Computed values

According to rev-vdW-DF2, the band of the bend of OH bonded to Ga and In (the lower in wavenumber of 2 such; one mode per cell) at the reacting site after the step O-H* + TiCl4 → O-TiCl3* + HCl on amorphous InGaZnO4 with 6.9 OH per nm² (1.2 nm² cell) (remark: not checked against measurements; one small patch, and a learned potential made the glass; the product may have lower forms) has a surface-normal component of the infrared intensity per cell of 3.4 km/mol.